Task: estimate the rev-vdW-DF2 result for BaAg₂TiS₄ [I222, #23] (remark: doubtful: it includes the strain energy of another functional's geometry).
Answer: enthalpy of formation -1.21 eV per atom

Task: estimate the DFT (LDA) result for Sb₄Se₃STe₂ [Pm, #6].
Answer: enthalpy of formation -0.26 eV per atom

Task: estimate the DFT (LDA) result for AlBN₂ [Cm, #8] (remark: doubtful: it includes the strain energy of another functional's geometry).
Answer: enthalpy of formation -1.53 eV per atom

Task: estimate the PBEsol+D3(BJ) result for thortveitite-type In₂Si₂O₇ (remark: doubtful: it includes the strain energy of another functional's geometry).
Answer: enthalpy of formation -2.33 eV per atom

Task: estimate the DFT-PBE result for ScIn₃Te₄ [I-42m, #121] (remark: doubtful: it includes the strain energy of another functional's geometry).
Answer: enthalpy of formation -0.47 eV per atom

Q: What does SCAN give for MgZnGeO4 [C2/m] (remark: doubtful: it includes the strain energy of another functional's geometry)?
A: The enthalpy of formation is -2.10 eV per atom.

Task: estimate the DFT (LDA) result for Zr3TiSe8 [Pmm2] (remark: doubtful: it includes the strain energy of another functional's geometry).
Answer: enthalpy of formation -1.21 eV per atom

Q: What does DFT (LDA) give for Cs₆O₂ICl [P-6m2, #187] (remark: doubtful: it includes the strain energy of another functional's geometry)?
A: The enthalpy of formation is -1.47 eV per atom.

Task: estimate the SevenNet-l3i5+D3(BJ) (machine-learned potential) result for TiGe2O6 [C2].
Answer: enthalpy of formation -2.08 eV per atom

Task: estimate the LAK result for CsRbPtI₆ [F-43m, #216].
Answer: enthalpy of formation -1.15 eV per atom

Task: estimate the r2SCAN+D3(BJ) result for LaB₆ [Pm-3m, #221] (remark: doubtful: it includes the strain energy of another functional's geometry).
Answer: enthalpy of formation -0.64 eV per atom
When it is measured, the formation enthalpy is -400 kJ/mol, or -0.592 eV/atom (cubic hexaboride).

Task: estimate the DFT-PBE result for Hf2Zr2CN3 [R-3m].
Answer: enthalpy of formation -1.58 eV per atom

Q: What does MACE-MPA-0 (machine-learned potential) give for CdZnGeO₄ [Pmc2₁, #26]?
A: The enthalpy of formation is -1.51 eV per atom.

Task: estimate the DFT-PBEsol result for BaSrHfTiO₆ [I-4, #82] (remark: doubtful: it includes the strain energy of another functional's geometry).
Answer: enthalpy of formation -3.29 eV per atom

Q: What does DFT (LDA) give for CdHgTe₂ [P3m1, #156]?
A: The enthalpy of formation is -0.24 eV per atom.

Q: What does PET-OMat-S (machine-learned potential) give for In3Ga3AsSb5 [Cm]?
A: The enthalpy of formation is -0.13 eV per atom.